When MgAl2Se4 (P-42m, #111) (ordered P222 structure) is calculated with B1WC (remark: doubtful: it includes the strain energy of another functional's geometry), the ΔE vs. P-42m order is 0.016 meV per atom.